First-principles data

| Crystal | System | Functional | Remark | Lowest eigenvalue of the in-plane strain tensor of the electrode matched to the film (tension positive) [%] | Higher principal misfit strain in the electrode fitted to the film (+ tensile, − compressive) [%] |
|---|---|---|---|---|---|
| W(110)/w-Al0.67Sc0.33N(0001)/W(110) capacitor in short circuit | 10-cation-layer monodomain film, minority cations ordered in zigzag chains, sharp interfaces, bcc W electrodes strained to the film lattice | r²SCAN+rVV10 | not checked against measurements | -4.7 | 3.2 |
| a shorted capacitor of wurtzite ZnO (0001) between Mo(110) electrodes | 8 cation planes thick, bcc Mo strained to fit the film, single domain | r²SCAN+rVV10 | not checked against measurements | 2.8 | 4.9 |
| MFM capacitor at 0 V (ferroelectric: tetragonal P4mm PbZr0.5Ti0.5O3 (001), both electrodes: Au (001)) | 16 cation planes thick, ending in (Zr,Ti)O2 below and PbO above, ordered alloy, fcc Au strained to fit the film, abrupt single-domain model | r²SCAN+rVV10 | not checked against measurements | -3.0 | -3.0 |